DFT results

With DFT-PBEsol, we obtain for NaNbO3 in Pm-3m (at 8 GPa) (remark: without LO-TO splitting) a highest zone-center phonon frequency of 594 cm-1.
Calculations on Hf2NbVO8F2 in Cm, monoclinic with PET-OMAD-S (machine-learned potential) (remark: without LO-TO splitting) yield a highest zone-center phonon frequency of 987 cm-1.
Calculations on CrNi4 in I4/m, tetragonal with MEAM (force field) (remark: without LO-TO splitting) yield a highest zone-center phonon frequency of 292 cm-1.
Calculations on Na2AgAuTe2 in P-6m2 with DFT-HSE06 (remark: without LO-TO splitting) yield a highest zone-center phonon frequency of 165 cm-1.
With DFT-PBEsol, we obtain for Zr2CoNiPb2 in P-4m2, tetragonal (remark: without LO-TO splitting) a highest zone-center phonon frequency of 216 cm-1.
With PET-MAD-S 1.6 (machine-learned potential), we obtain for Hg3SnPb2As3Sb3 in Cm (remark: without LO-TO splitting) a highest zone-center phonon frequency of 214 cm-1.
With HSE12, we obtain for SrPb2Te3 in P-3m1, trigonal (remark: without LO-TO splitting) a highest zone-center phonon frequency of 139 cm-1.
With SevenNet-0 (machine-learned potential), we obtain for TaCo4Ti5 in P4/mmm, tetragonal (remark: doubtful: it relaxed to a cell whose proportions differ from the given one's by over 8%; without LO-TO splitting) a highest zone-center phonon frequency of 221 cm-1.